* Ni at the Σ13 symmetric tilt grain boundary of bcc Mo with boundary plane (510) and tilt axis [001], solute on the Mo site 3.0 Å away from the interface plane, boundary area of 0.76 nm² per solute atom: DFT (r2SCAN) (remark: this method missed its lab check) impurity segregation energy with respect to the substitutional position in bulk Mo (negative = attractive) -0.41 eV
* breaking of the silicon–silicon bond in SiF$_{3}$-SiH$_{3}$ (a molecular model of silicon) by the F⁻ anion with the NH$_{4}$⁺ cation in water, extra explicit H2O: 3, etchant: 1 mol/L, preassociated, mechanism: associative: DLPNO-CCSD(T)/CBS//B3LYP-D4 plus ωB97M-V/SMD solvation (remark: this method missed its lab check; in ωB97M-V/SMD it lies below a neighboring minimum, so is no barrier from that side) G$_{rel}$ of the 4th TS (2 hydrogen transfers, 25 °C, zero at separated reactants) 46.0 kJ/mol
* 4H-SiC (P6$_{3}$mc, No. 186), substitutional beryllium impurity at the silicon site complexed with a substitutional aluminum impurity at the silicon site, 4H polytype, charge 0, spin 1/2, on the hexagonal site of Si and the quasi-cubic site of Si, about Cs symmetry, nucleus: Al with 4 C at 1.95 to 2.08 Å, part of the defect, 4.46 Å from the atom with the most spin: DD-PBE0 on HSE06 geometries (remark: the ground state is unsure; may be spin-contaminated) ²⁷Al nuclear quadrupole coupling constant (NQCC) 10.6 MHz, spin density integrated over the atom's Voronoi cell -0.011 electrons
* alpha-cristobalite SiO$_{2}$ (101) surface carrying 4.9 × 10¹⁴ single silanols/cm², band of the O-H stretch of weakly hydrogen-bonded OH bonded to Si (2 modes per cell) at the reacting site before the step O-HfCl3* + N2H4 → O-HfCl2(NHNH2)* + HCl (earlier: HfCl4 binds at O-H and loses Cl as HCl), computational cell 1.6 nm² in area: DFT-PBEsol (remark: not checked against measurements) infrared intensity I$_{⊥}$ (per cell, field perpendicular to the surface plane) 140 km/mol
* (001)-oriented polar orthorhombic Hf$_{0.5}$Zr$_{0.5}$O$_{2}$ film (space group Pca2_1) between two short-circuited RuAl(110) electrodes, 8 cation planes thick, ordered alloy, CsCl-type RuAl strained to fit the film, abrupt single-domain model, polarization counted from cubic fluorite, with 1 O removed for each outermost cation at its top interface, polarized toward the top interface, at the interface that the polarization points away from: r²SCAN+rVV10 (remark: not checked against measurements) number of contacts from film O to electrode Al, normalized by interface area 7.6 per nm², length of the shortest contact between oxygen in the film and aluminum in the electrode 1.83 Å, average O(film)–Al(electrode) contact distance 1.87 Å, number of contacts from film O to electrode Ru, normalized by interface area 11.4 per nm², length of the shortest contact between oxygen in the film and ruthenium in the electrode 2.13 Å, average O(film)–Ru(electrode) contact distance 2.23 Å
* product complex of the gas-phase protolysis Ti(N(CH3)2)2Cl2 + HCl → Ti(N(CH3)2)Cl3 + HN(CH3)2, singlet spin state: ωB97M-V//ωB97X-D3(BJ) (remark: not checked against measurements) enthalpy minus the summed enthalpies of the isolated reactants, all at 298 K -122.6 kJ/mol
* reaction Ir(C2H4)2(Cp)* → Ir(C2H4)2* + (Cp)* on Ir(211) precovered with 1.6 (Cp) per nm², slab area 1.82 × 10⁻¹⁴ cm² per cell: optB88-vdW//rev-vdW-DF2 (remark: the same calculation in rev-vdW-DF2 missed its lab check on clean surfaces' barriers; an adsorbate's ring lies on the surface, and has nearly left its metal; the barrier may be too high, as the path starts above the reactants' lowest state; the saddle has no imaginary mode on a rigid slab) reaction barrier measured from the adsorbed reactant 0.35 eV
* bare (0001)-oriented β-Si$_{3}$N$_{4}$ surface, C atom (in C8H12Pt; bonded to 3 H and Pt; C-Pt 2.05 Å) of reacted Pt(MeCp)Me3 (split into C9H15Pt (on N and Si) and H (on N)), surface coverage 0.67 nm⁻²: r²SCAN on r²SCAN+rVV10 geometries (remark: the surface is metastable, as it has a lower form; other products may be lower) ground-state partial charge on C from Bader analysis -0.11 e, Bader charge on core-ionised C, counting the hole's positive charge -1.05 e, core-hole-induced increase in the adsorbate's Bader electron count (overestimates CT) 0.31
* HCl-modified a-InGaZnO$_{4}$ (7.7 HCl per nm² added to the bare surface), recoil ejection of GaCl from the surface, kick along the outward normal to the group GaCl as a whole with ligands that it shared with its neighbours, which has 3 Ga-O, 1 Ga-Cl and 1 Cl-Zn bonds to the surface and whose Ga lies 4.11 Å below the highest atom, 1.16 nm² cell at 0 K: DFT (r2SCAN) (remark: not checked against measurements; a learned potential made the glass) energy to remove a neutral GaCl fragment to infinity without any relaxation 8.74 eV
* Rh(acac)(CO)$_{2}$* → Rh(CO)$_{2}$* + acac* on Rh(211) with 7.9 NH nm⁻² preadsorbed, 1.78 nm² cell, acac: acetylacetonate: optB88-vdW//rev-vdW-DF2 (remark: the same calculation in rev-vdW-DF2 missed its lab check on clean surfaces' barriers; DFT didn't follow the whole path) reaction barrier measured from the adsorbed reactant 1.34 eV, E$_{TS}$ − E(gas-phase reactant) -0.72 eV
* Ru (P6$_{3}$/mmc, No. 194), yttrium impurity atoms dissolved: PBEsol on r²SCAN geometries (remark: the same calculation in r2SCAN missed its lab check on differences between solutes) Q$_{vac}$ (equilibrium, from the most stable site) 4.53 eV
* AlHF$_{2}$ on Al-terminated NiAl(100): detailed balance with unit sticking on r²SCAN+rVV10//rev-vdW-DF2 (remark: the same calculation in rev-vdW-DF2 missed its lab check on binding energies) log10 of the desorption rate constant in s⁻¹ at 200 °C -12.9, log10 of the desorption rate constant in s⁻¹ at 300 °C -7.6, log10 of the desorption rate constant in s⁻¹ at 400 °C -4.0
* Mo((CH$_{3}$)$_{3}$CN)2(NH$_{3}$)* → Mo((CH$_{3}$)$_{3}$CN)2(NH$_{2}$)* + H* on Mo/N-terminated β-Mo$_{2}$N(001): optB88-vdW//rev-vdW-DF2 (remark: the same calculation in rev-vdW-DF2 missed its lab check; the program warned about an electronic state) reaction barrier measured from the adsorbed reactant 0.98 eV
* wurtzite AlN (P6$_{3}$mc, No. 186), substitutional scandium impurity at the aluminum site complexed with a substitutional beryllium impurity at the aluminum site, charge +1, spin 1, about C1 symmetry, nucleus: Sc with 4 N at 2.02 to 2.14 Å, part of the defect, 3.77 Å from the atom with the most spin: hybrid DFT (HSE06) (remark: not checked against measurements) nuclear quadrupole coupling constant of ⁴⁵Sc -19.1 MHz, asymmetry parameter η 0.49
* cubic BN, titanium–vacancy pair moving on the boron sublattice, path: the lowest for long-range travel, charge -2: DFT-PBEsol (remark: not checked against measurements) migration barrier 4.65 eV, pressure derivative of the migration barrier, dE_m/dP 1.0 Å³, strain derivative of the migration barrier for biaxial strain in the (001) plane (tensile positive), minimum over orientations -157 meV/%, biaxial strain sensitivity of the activation energy for migration, (001) plane, tension positive, signed maximum over orientations 177 meV/%, minimum strain derivative of the migration barrier over orientations, uniaxial stress along [110] (tensile strain positive) -201 meV/%, upper limit over orientations of the slope of hopping barrier versus tensile strain, uniaxial loading along [110] 185 meV/%
* praseodymium-doped tetragonal ZrO$_{2}$ (space group P42/nmc) with Pr on 12.5% of its cation sites and compensating vacancies on 3.12% of its O sites, no applied stress, one SQS realization with cell contents Zr$_{28}$Pr$_{4}$O$_{62}$: DFT (r2SCAN) (remark: the same calculation in r2SCAN+rVV10 missed its lab check; the polar phase is strongly distorted) relative energy (polar Pca2_1 phase = 0) -22.9 meV per formula unit